Simulation summary

Pd2PtGe2 (Cmc21), (010) surface, 6.8 Å film; HSE06 (remark: doubtful: it includes the strain energy of another functional's geometry); surface energy 0.95 J/m2
Ag₂O₄SiZn (Pc, no. 7), substitutional Au impurity at the Zn site (AuZn), 1-in-4 replacement; PBEsol (remark: doubtful: the moment doesn't fit the electron count, so bands are partly filled on this k-mesh); net spin moment of the cell 0.801 μB; largest spin moment on one atom 0.156 μB
NiO₄V (C2/c, no. 15), neutral missing O atom (Va_O) (3-fold site), supercell of 36 atoms; PBEsol+SOC (remark: doubtful: the moment doesn't fit the electron count, so bands are partly filled on this k-mesh); net spin moment of the cell 6.135 μB; largest spin moment on one atom 0.982 μB; largest orbital moment on one atom, in size 0.099 μB
Zr3PbO8 (I-42m), neutral Zr vacancy (4-fold site), 24-atom cell; SCAN+rVV10; net spin moment of the cell 4 μB; largest spin moment on one atom 0.702 μB